* Pd5SrAs2 (Immm, no. 71): DFT (r2SCAN) reflectance (450 nm) 45 %, reflectance (550 nm) 48 %, reflectance (633 nm) 49 %, reflectance (650 nm) 49 %
* LaAu6Al4 (P-6m2): DFT (r2SCAN) reflectance (450 nm) 56 %, reflectance (550 nm) 60 %, reflectance (633 nm) 65 %, reflectance (650 nm) 65 %
* NbRh3Ga2 (P4/mmm): DFT (r2SCAN) reflectance (450 nm) 49 %, reflectance (550 nm) 56 %, reflectance (633 nm) 56 %, reflectance (650 nm) 56 %
* AuTi2ScN (P4/mmm, no. 123): DFT (r2SCAN) reflectance (450 nm) 52 %, reflectance (550 nm) 51 %, reflectance (633 nm) 49 %, reflectance (650 nm) 50 %
* SnSiP3 (Pnma, no. 62): DFT (r2SCAN) reflectance (450 nm) 42 %, reflectance (550 nm) 40 %, reflectance (633 nm) 45 %, reflectance (650 nm) 45 %
* Co2ZnSi (Fm-3m): DFT (r2SCAN) reflectance (450 nm) 43 %, reflectance (550 nm) 49 %, reflectance (633 nm) 51 %, reflectance (650 nm) 51 %
* YHfAl4 (F-43m): DFT (r2SCAN) reflectance (450 nm) 60 %, reflectance (550 nm) 64 %, reflectance (633 nm) 60 %, reflectance (650 nm) 59 %
* AlCr5 (Cmmm, no. 65): DFT (r2SCAN) reflectance (450 nm) 51 %, reflectance (550 nm) 49 %, reflectance (633 nm) 52 %, reflectance (650 nm) 53 %
* ZrRh3Al2 (P4/mmm): DFT (r2SCAN) reflectance (450 nm) 46 %, reflectance (550 nm) 54 %, reflectance (633 nm) 55 %, reflectance (650 nm) 55 %
* Ga16Pt7Ti6 (Fm-3m, no. 225): DFT (r2SCAN) reflectance (450 nm) 50 %, reflectance (550 nm) 55 %, reflectance (633 nm) 58 %, reflectance (650 nm) 58 %
* half-Heusler PdMnSb: DFT (r2SCAN) reflectance (450 nm) 39 %, reflectance (550 nm) 32 %, reflectance (633 nm) 27 %, reflectance (650 nm) 25 %
* Au3CsSi (C2/m, no. 12): DFT (r2SCAN) reflectance (450 nm) 39 %, reflectance (550 nm) 38 %, reflectance (633 nm) 38 %, reflectance (650 nm) 38 %
* PtBaGe2 (Cmcm, no. 63): DFT (r2SCAN) reflectance (450 nm) 43 %, reflectance (550 nm) 43 %, reflectance (633 nm) 46 %, reflectance (650 nm) 47 %
* ZnIrNiBa (R3m, no. 160): DFT (r2SCAN) reflectance (450 nm) 47 %, reflectance (550 nm) 46 %, reflectance (633 nm) 49 %, reflectance (650 nm) 49 %
* BaCuZn2 (R-3m): DFT (r2SCAN) reflectance (450 nm) 40 %, reflectance (550 nm) 67 %, reflectance (633 nm) 70 %, reflectance (650 nm) 70 %
* SnIn2 (R-3m, no. 166): DFT (r2SCAN) reflectance (450 nm) 87 %, reflectance (550 nm) 86 %, reflectance (633 nm) 84 %, reflectance (650 nm) 83 %
* ScW2Mo8 (C2/m): DFT (r2SCAN) reflectance (450 nm) 57 %, reflectance (550 nm) 60 %, reflectance (633 nm) 61 %, reflectance (650 nm) 62 %
* Ru4EuLaSi4 (P4/mmm, no. 123): DFT (r2SCAN) reflectance (450 nm) 39 %, reflectance (550 nm) 47 %, reflectance (633 nm) 46 %, reflectance (650 nm) 45 %
* Ta3TiN4 (Pm-3m, no. 221): DFT (r2SCAN) reflectance (450 nm) 86 %, reflectance (550 nm) 91 %, reflectance (633 nm) 91 %, reflectance (650 nm) 92 %
* AlZnCu6Sr2 (C2/m, no. 12): DFT (r2SCAN) reflectance (450 nm) 58 %, reflectance (550 nm) 64 %, reflectance (633 nm) 69 %, reflectance (650 nm) 71 %
* GaZnBa (Cmce, no. 64): DFT (r2SCAN) reflectance (450 nm) 40 %, reflectance (550 nm) 49 %, reflectance (633 nm) 57 %, reflectance (650 nm) 58 %
* Sc4IrZn3 (P4/mmm): DFT (r2SCAN) reflectance (450 nm) 41 %, reflectance (550 nm) 47 %, reflectance (633 nm) 49 %, reflectance (650 nm) 49 %
* Zn2Ni3Y (Cmmm, no. 65): DFT (r2SCAN) reflectance (450 nm) 55 %, reflectance (550 nm) 61 %, reflectance (633 nm) 61 %, reflectance (650 nm) 61 %
* tantalum diboride (TaB2) (I41/amd, no. 141): DFT (r2SCAN) reflectance (450 nm) 72 %, reflectance (550 nm) 81 %, reflectance (633 nm) 80 %, reflectance (650 nm) 80 %